crystal; system; method; remark; log10 of the rate constant in cm³ molecule⁻¹ s⁻¹ (100 °C, high-pressure limit); log10 of the rate constant in cm³ molecule⁻¹ s⁻¹ (200 °C, high-pressure limit); log10 of the rate constant in cm³ molecule⁻¹ s⁻¹ (300 °C, high-pressure limit); log10 of the rate constant in cm³ molecule⁻¹ s⁻¹ (400 °C, high-pressure limit)
ligand-exchange pathway from TiI₄ + TiCl₄ to TiClI₃ + TiCl₃I in the gas phase; -; transition-state theory with Eckart tunneling on PBE0-D3(BJ)//ωB97X-D3(BJ); not checked against measurements; -16.6; -16.3; -16.1; -15.9
gas-phase formation of Ti(SiHCl₂)Cl₃ and HCl from TiCl₄ and SiH₂Cl₂ by silylation; -; transition-state theory with Eckart tunneling on r²SCAN-D4//ωB97X-D3(BJ); not checked against measurements; -39.9; -34.4; -30.8; -28.3
bimolecular oxidative-addition reaction between Pt(CH₃)₂(g) and NH₃(g) producing PtH(CH₃)₂(NH₂)(g); -; transition-state theory with Eckart tunneling on PBE0-D3(BJ)//ωB97X-D3(BJ); "the same calculation in ωB97M-V missed its lab check on rates; may be far slower at low pressure"; -22.2; -20.3; -19.1; -18.1
the gas-phase ligand exchange SiH2Cl2 + Zn(C2H5)2 → SiH2ClCH2CH3 + Zn(C2H5)Cl; -; transition-state theory with Eckart tunneling on ωB97M-V//ωB97X-D3(BJ); not checked against measurements; -26.7; -24.3; -22.7; -21.5
Pt(CH₃)₂(CO)₂ + HCl → Pt(CH₃)Cl(CO)₂ + CH₄ (gas-phase protonolysis); -; transition-state theory with Eckart tunneling on PBE0-D3(BJ)//ωB97X-D3(BJ); the same calculation in ωB97M-V missed its lab check on rates; -24.0; -21.7; -20.2; -19.1
ligand-exchange pathway from RuCl₂(CO)₃ + BH₃ to RuHCl(CO)₃ + BH₂Cl in the gas phase; -; transition-state theory with Eckart tunneling on ωB97M-V//ωB97X-D3(BJ); "not checked against measurements; in ωB97M-V at 300 °C it's limited by collisions, so only an upper bound; overstated, as the saddle lies below the reactants"; -9.2; -9.2; -9.1; -9.1
ligand-exchange pathway from TiF₄ + BCl₃ to TiClF₃ + BCl₂F in the gas phase; -; transition-state theory with Eckart tunneling on ωB97M-V//ωB97X-D3(BJ); "not checked against measurements; part of the path wasn't followed, so the barrier may be higher"; -16.0; -15.5; -15.1; -14.8
the gas-phase abstraction SiHCl3 + CH3 → SiHCl2 + CH3Cl; -; transition-state theory with Eckart tunneling on ωB97M-V//ωB97X-D3(BJ); -; -31.8; -27.7; -25.0; -23.1
the gas-phase reaction MoOF4 + cyclo[NHSiH2NHSiH2] → MoO(cyclo[NSiH2NHSiH2])F3 + HF; "second reactant: a molecular model of a silazane ring of two Si; surface modeled: silicon nitride"; transition-state theory with Eckart tunneling on CCSD(T)//ωB97X-D3(BJ) (ωB97X-V for some structures); "not checked against measurements; a structure keeps a stray imaginary mode; its basis overbinds saddles with such heavy atoms, so the barrier is probably too low"; -15.9; -15.7; -15.5; -15.4
ligand-exchange pathway from ZrF₄ + SiH₂Cl₂ to ZrClF₃ + SiH₂ClF in the gas phase; -; transition-state theory with Eckart tunneling on ωB97M-V//ωB97X-D3(BJ); not checked against measurements; -18.7; -17.7; -17.1; -16.6
the gas-phase abstraction AlH(CH3)2 + CH3 → AlH(CH2)(CH3) + CH4; -; transition-state theory with Eckart tunneling on r²SCAN-D4//ωB97X-D3(BJ); -; -16.6; -15.9; -15.4; -15.0
gas-phase protolysis InCp + HCOOH → In(HCOO) + CpH; -; transition-state theory with Eckart tunneling on PW6B95-D3(BJ)//ωB97X-D3(BJ); the same calculation in ωB97M-V missed its lab check on rates; -20.4; -19.1; -18.2; -17.5
WOF₄ + HCl → WOClF₃ + HF (gas-phase protonolysis); -; transition-state theory with Eckart tunneling on ωB97M-V//ωB97X-D3(BJ); this method missed its lab check on rates; -20.3; -18.8; -17.8; -17.0
gas-phase abstraction Ir(EtCp)(chd) + CH3 → Ir(cyclo[CH2CHCHCHCHCH])(EtCp) + CH4; chd: 1,3-cyclohexadiene; transition-state theory with Eckart tunneling on r²SCAN-D4//ωB97X-D3(BJ); not checked against measurements; -15.8; -15.4; -15.0; -14.8
bimolecular oxidative-addition reaction between RhH(CO)₃(g) and SiH₂Cl₂(g) producing RhH(SiH₂Cl)Cl(CO)₃(g); -; transition-state theory with Eckart tunneling on ωB97M-V//ωB97X-D3(BJ); "this method missed its lab check on rates; may be far slower at low pressure"; -23.7; -22.0; -20.8; -19.9
gas-phase formation of Co(SiHCl₂)(CO)₃ and CH₃CHCH₂ from Co(CH₂CHCH₂)(CO)₃ and SiH₂Cl₂ by silylation; -; transition-state theory with Eckart tunneling on ωB97M-V//ωB97X-D3(BJ); "not checked against measurements; part of the path wasn't followed, so the barrier may be higher"; -25.1; -23.0; -21.6; -20.5